Calculated properties

When the RuO2/o-Hf0.5Zr0.5O2/RuO2 stack in short circuit ((001)-oriented Pca2_1 film, O-terminated (100) electrodes) (8 cation planes thick, ordered alloy, rutile RuO2 strained to fit the film, abrupt single-domain model, polarization counted from cubic fluorite, with 1/2 O removed and 1/2 F added for each outermost cation at its top interface, polarized toward the top interface, at the interface that the polarization points toward) is calculated with r2SCAN+rVV10 (remark: not checked against measurements; an electrode reconstructed; the film reconstructed here), the number of contacts from film F to electrode Ru, normalized by interface area is 2.5 per nm², the smallest interatomic separation between film-side F and electrode-side Ru is 2.04 Å, the interatomic distance averaged over F(film)···Ru(electrode) contacts is 2.09 Å, the number of contacts from film Hf to electrode O, normalized by interface area is 6.3 per nm², the smallest interatomic separation between film-side Hf and electrode-side O is 2.07 Å and the interatomic distance averaged over Hf(film)···O(electrode) contacts is 2.10 Å.